First-principles data

Crystal  Symmetry  System  Theory  ⟨δ⟩ relative to Ir metal [mm/s]
Ti2CoNiIr2Ga2  P-4m2  193Ir Mössbauer spectrum  r2SCAN  0.93
Ra4AcIr3O12  C2/m, monoclinic  Ir-193 Mossbauer data  r2SCAN  -0.53
BiIr4S8  C2/m, monoclinic  Ir-193 Mossbauer data  r2SCAN  -0.41
Y6Ir2Sn  Immm, orthorhombic  Ir-193 Mossbauer data  r2SCAN  2.24
Ti2VIr2CuAl2  P-4m2  193Ir Mössbauer spectrum  r2SCAN  1.07
NiRu2Ir3  C2/m, monoclinic  Ir-193 Mossbauer data  r2SCAN  0.66
Rh3Ir2  P21/m, monoclinic  Ir-193 Mossbauer data  r2SCAN  0.51
Ca2Ir2InAl3  Cm  193Ir Mössbauer spectrum  r2SCAN  1.08
NbIr8  I4/mmm, tetragonal  Ir-193 Mossbauer data  r2SCAN  0.23
Sc5Ir4Pt  P4/mmm, tetragonal  Ir-193 Mossbauer data  r2SCAN  1.22
Ir3Zn8  C2/m, monoclinic  Ir-193 Mossbauer data  r2SCAN  -0.99
Mg2Ir5AlB2  P4/mbm, tetragonal  Ir-193 Mossbauer data  r2SCAN  -0.35